Calculated properties

| compound | system | theory | vacuum level shift on adsorption [eV] |
|---|---|---|---|
| C2H2/Si(111):H, with each top-layer Si bonded to a single H | molecular adsorption, coverage 0.87 nm⁻² | r2SCAN+rVV10 | -0.02 |